{"compound": "NiAs-type MgTe", "space_group": "P63/mmc", "system": "+3% biaxial strain in the (11-20) plane", "method": "GLLB-SC", "calculated band gap [eV]": 2.21, "experiment": "unstrained MgTe (phase not stated): band gap 3.49 eV"}
{"compound": "trigonal NaGeP", "space_group": "#156", "method": "QSGW", "calculated band gap [eV]": 1.62}
{"compound": "D022 VNi₃", "system": "+1.5% biaxial strain in the (001) plane", "method": "HSEsol", "calculated band gap [eV]": 0.00}
{"compound": "orthorhombic Sc₃Ir₃Rh₃AlGa₂", "space_group": "#44", "method": "HSE06", "calculated band gap [eV]": 0.00}
{"compound": "Al4NP3", "space_group": "P-4m2", "method": "HSE06", "calculated band gap [eV]": 1.84}
{"compound": "cubic SrLaAgAl", "space_group": "#216", "system": "on the lattice of SrLaAgSn", "method": "r2SCAN-L", "calculated band gap [eV]": 0.00}
{"compound": "trigonal Al₃PAs₂", "space_group": "#156", "system": "+1.6% biaxial strain in the (0001) plane", "method": "DD-r2SCANH", "calculated band gap [eV]": 2.25}
{"compound": "tetragonal Mg₃Ti₂Ru", "space_group": "#123", "system": "on the lattice of Mg3Sc2Ru", "method": "r2SCAN+SOC", "calculated band gap [eV]": 0.00}
{"compound": "tetragonal PbO₂", "space_group": "#141", "method": "HSE06", "calculated band gap [eV]": 0.78, "experiment": "PbO2 (β, P42/mnm): optical gap 1.7 eV"}
{"compound": "tetragonal MoCr₇", "space_group": "#139", "system": "-1% biaxial strain in the (001) plane", "method": "HSE06", "calculated band gap [eV]": 0.00}
{"compound": "cubic AlAs", "system": "+1.5% biaxial strain in the (001) plane", "method": "HSE06", "calculated band gap [eV]": 1.95, "experiment": "unstrained AlAs (zincblende, F-43m): band gap 2.15 eV (300 K, indirect)"}
{"compound": "orthorhombic CaLaRu₄P₄", "space_group": "#65", "method": "LDA (VWN)", "calculated band gap [eV]": 0.00}
{"compound": "cubic Mn₂CoAl", "space_group": "#216", "method": "PBEsol+DMFT", "calculated band gap [eV]": 0.00}
{"compound": "trigonal TiCr₂SiC₄", "space_group": "#156", "method": "PBEsol", "calculated band gap [eV]": 0.00}
{"compound": "α-O", "space_group": "#12", "system": "at 4.5 GPa", "method": "r2SCAN+D3(BJ)", "calculated band gap [eV]": 2.02}
{"compound": "orthorhombic PtNiCu₂Al₄", "space_group": "#47", "method": "HSE06", "calculated band gap [eV]": 0.00}